Computed values

Within DFT (PBEsol), Ti4Nb3Pd (Pmmm) is found to have a density of electronic states g(E) within roughly 0.4 eV on either side of the Fermi level of 1.402 states/eV per atom.
Within r2SCAN+SOC, As substituting for P in YNiP2 (I-4m2) (1 in 18) is found to have a density of electronic states g(E) within roughly 0.4 eV on either side of the Fermi level of 0.322 states/eV per atom.
Within DFT (PBEsol), a Ni substitutional on Pd in Pd2TeSe6 (P-31m) (1 in 6) is found to have a density of electronic states g(E) within roughly 0.4 eV on either side of the Fermi level of 0.489 states/eV per atom.
HfAuAg (P4/nmm) was studied in LAK, where its density of electronic states g(E) within roughly 0.4 eV on either side of the Fermi level equals 0.375 states/eV per atom.
Within MVS, Mn2Fe3 (P4/mmm) is found to have a density of electronic states g(E) within roughly 0.4 eV on either side of the Fermi level of 0.802 states/eV per atom, a spin polarisation of the electronic states near the Fermi level of -60.47 % and a maximum atom-resolved spin moment of 3.534 Bohr magnetons.
Within DFT-LDA, a Hf substitutional on Nb (site 2 of 7) in Ti3Nb13 (Amm2) (7.69% Hf) is found to have a density of electronic states g(E) within roughly 0.4 eV on either side of the Fermi level of 1.523 states/eV per atom.
Within rev-vdW-DF2, an Y substitutional on La in LaRuSi2 (P2_1/m) (1 in 8) is found to have a density of electronic states g(E) within roughly 0.4 eV on either side of the Fermi level of 0.412 states/eV per atom.
Within r2SCAN+rVV10, a Ga substitutional on Ta in 2Ha-tantalum(IV) selenide (1 in 8) (remark: doubtful: the cells may differ in a second way, such as a distortion that only some of them made, so their differences needn't come from the stated change) is found to have a density of electronic states g(E) within roughly 0.4 eV on either side of the Fermi level of 0.503 states/eV per atom.
Within GAM, a Zn substitutional on Ga (4-fold site) in Ca2Ir4Ga3Al (P-4m2) (1 in 12) is found to have a density of electronic states g(E) within roughly 0.4 eV on either side of the Fermi level of 0.407 states/eV per atom.
Within DFT (r2SCAN), the neutral Au vacancy in Ca2AuAg (Fm-3m) (32-atom cell) is found to have a density of electronic states g(E) within roughly 0.4 eV on either side of the Fermi level of 0.626 states/eV per atom.
Within BEEF-vdW, AuAsTe (P-1) is found to have a density of electronic states g(E) within roughly 0.4 eV on either side of the Fermi level of 0.362 states/eV per atom.
Within DFT (r2SCAN), a neutral Ti-on-Cu antisite defect in TiRhPdCu (Pmmm) (32-atom cell) is found to have a density of electronic states g(E) within roughly 0.4 eV on either side of the Fermi level of 0.547 states/eV per atom.